Simulation summary

We ran r2SCAN+U on MnRhO4 (P-421m, tetragonal) and found that its volume per atom is 9.8 Å3/atom.